Formula  Case  Method  Remark  Result
amorphous In-Ga-Zn oxide (In:Ga:Zn = 1:2:1)  O atom (bonded to 2 In and 1 Ga; 2.63 Å from the defect) at interstitial H (charge -1; as H on metal; nearest metals Zn at 1.6 Å, In at 1.9 Å, Ga at 2.8 Å, In at 2.9 Å and In at 2.9 Å)  r²SCAN  such values missed their lab check; a learned potential made the glass; usually not the lowest form at this charge  C_Q (e²qQ/h) of ¹⁷O 3.66 MHz; asymmetry parameter of the nuclear quadrupole interaction 0.44
the first transition state in the aqueous cleavage of the Si-N bond of Si(OH)3-NH2 (a cluster model of silicon nitride) by water (helped by NH3)  3 further explicit waters, etchant at 1 mol/L, associative path; at this point: Si-O forms and H transfer  B3LYP-D4/C-PCM  -  length of the Si–N bond to the leaving group 1.900 Å; imaginary frequency magnitude 166 cm^-1; length of the forming Si–O bond 2.291 Å; ∠(forming bond, bond to LG) 172 °